{"compound": "Al2 As1 P1", "space_group": "R3m", "method": "r2SCAN", "average volume per atom [Å³/atom]": 22}
{"compound": "Hf1 S1 Se1", "space_group": "P2/m", "system": "+3% isotropic strain within the (100) plane", "method": "rev-vdW-DF2", "remark": "without LO-TO splitting", "highest-frequency Γ mode without LO–TO splitting [cm⁻¹]": 297}
{"compound": "copper neodymium oxide CuNdO2", "space_group": "I41/amd", "method": "PBE+D3(BJ)+U", "density of states at the Fermi level [states/eV per atom]": 2.637, "spin polarisation near the Fermi level [%]": 98.87, "maximum local spin moment [Bohr magnetons]": 2.945}
{"compound": "As1 Bi1 O6 Sr2", "space_group": "I4/m", "system": "-1.5% isotropic strain within the (001) plane", "method": "PBE", "out-of-plane strain ε⊥ for the (001) orientation [%]": 1.068}
{"compound": "α-Sn", "expt.": "band gap 0.0 eV (α, 0 K)", "method": "PBE0", "computed bandgap energy [eV]": 0.0}
{"compound": "gallium aluminum arsenide Ga2AlAs3", "space_group": "Imm2", "system": "+1% isotropic strain within the (001) plane", "method": "GLLB-SC", "computed bandgap energy [eV]": 1.5}
{"compound": "C3 Mo2 N3 Nb4", "space_group": "P3m1", "method": "vdW-DF", "average volume per atom [Å³/atom]": 11}
{"compound": "CuNi3In2", "space_group": "P-6m2", "system": "-0.5% biaxial strain in the (0001) plane", "method": "PBEsol", "electronic density of states near the Fermi level (within about 0.2 eV) [states/eV per atom]": 0.508, "E_strain [meV/atom]": 0.885}
{"compound": "Ta-Mo-Co compound TaMoCo4", "space_group": "P-6m2", "method": "PBEsol", "electronic density of states near the Fermi level (within about 0.4 eV) [states/eV per atom]": 1.507}
{"compound": "C15 ZrV2", "space_group": "Fd-3m", "method": "vdW-DF", "electronic density of states near the Fermi level (within about 0.2 eV) [states/eV per atom]": 1.811}
{"compound": "Re1 S2 Se2 Sn1", "space_group": "P3m1", "method": "optB88-vdW", "electronic density of states near the Fermi level (within about 0.2 eV) [states/eV per atom]": 0.508}
{"compound": "indium aluminum antimonide InAlSb2", "space_group": "P-4m2", "system": "[100] axis strained uniaxially by -1%", "method": "PBE", "computed bandgap energy [eV]": 0.3}
{"compound": "rubidium lanthanum hafnium oxide RbLaHf2O6", "space_group": "P4/mmm", "method": "r2SCAN", "computed direct gap Eg,dir [eV]": 3.808}
{"compound": "Pb5 S4 Se1", "space_group": "I4/mmm", "method": "PBEsol", "average volume per atom [Å³/atom]": 26}
{"compound": "Al7 As4 Sb3", "space_group": "R3m", "system": "-1.5% isotropic strain within the (0001) plane", "method": "PBE", "a-axis lattice constant [Å]": 4.142, "c [Å]": 72.77, "ρ_calc [g/cm^3]": 3.933, "average nearest-neighbor distance ⟨dNN⟩ [Å]": 2.525, "minimum distance from Al to its nearest neighbors [Å]": 2.482, "longest Al bond length in the first coordination shell [Å]": 2.684}
{"compound": "Al4 As3 B4 N4 P1", "space_group": "P-6m2", "system": "+1.5% isotropic strain within the (0001) plane", "method": "PBE+D3(BJ)", "remark": "without LO-TO splitting", "highest-frequency Γ mode without LO–TO splitting [cm⁻¹]": 946}
{"compound": "MgZn2O3", "space_group": "Cm", "system": "Cm order with 44% unlike pairs", "method": "rigid-ion Morse (force field)", "total energy with respect to the Cm configuration with 50% unlike-atom pairs [meV/atom]": 0.538}
{"compound": "Al1 As1 Ga1 Sb1", "space_group": "R3m", "method": "PET-OMat-S+D3(BJ) (machine-learned potential)", "frequency of the lowest Γ-point optical mode (negative values denote imaginary frequencies) [cm⁻¹]": 51.22}
{"compound": "S3 Se1 Sn1 V1", "space_group": "P3m1", "method": "PBE+D3(BJ)", "formation energy per atom [eV atom⁻¹]": -0.5}
{"compound": "C6 Si5 Sn1", "space_group": "P3m1", "system": "at 4.5 gigapascals", "method": "PBE", "me* [m₀]": 0.41}
{"compound": "Pd3Sn", "space_group": "Pmmn", "system": "-0.8% biaxial strain in the (100) plane", "method": "PBEsol", "electronic density of states near the Fermi level (within about 0.2 eV) [states/eV per atom]": 0.374, "E_strain [meV/atom]": 1.847, "mean in-plane stress σ∥ (positive = tensile) [GPa]": -2.374}
{"compound": "Co-Al compound CoAl2", "space_group": "I4/mmm", "method": "PBEsol", "frequency of the lowest Γ-point optical mode (negative values denote imaginary frequencies) [cm⁻¹]": 232.5}
{"compound": "Ga2AsBi", "space_group": "P-4m2", "system": "-0.75% biaxial strain in the (110) plane", "method": "PBE", "remark": "without LO-TO splitting", "highest-frequency Γ mode without LO–TO splitting [cm⁻¹]": 202}
{"compound": "CuAu-ordered GaAlN2", "space_group": "P-4m2", "method": "PBEsol", "remark": "doubtful: it includes the strain energy of another functional's geometry", "relative energy vs. the Cm polymorph [meV/atom]": 7.54}